Calculations on Ti on Hf's site next to Zr on Hf's site in HfO2 (Pca21) (charge -1, spin 1/2, about C1 symmetry, nucleus: O with 2 Hf at 2.02 to 2.10 Å and 1 Ti at 2.10 Å, 2.1 Å from the atom with the most spin) with r2SCAN on HSE06 geometries (remark: the electron may be partly the host's own) yield a quadrupole coupling eQVzz/h of ¹⁷O of 1.43 MHz and a net spin on the atom (in its Voronoi cell) of 0.007 electrons.